Calculated properties

| Formula | System | Method | Remark | Quadrupole coupling C_Q of ¹⁷O [MHz] |
|---|---|---|---|---|
| a-InGaZnO4 at a low density of 4.75 g/cm³ | O atom (bonded to 3 In and 1 Zn at 1.94 to 2.28 Å), pristine structure from quench run 1 | r2SCAN with semicore states | such values missed their lab check; a learned potential made the glass | 3.27 |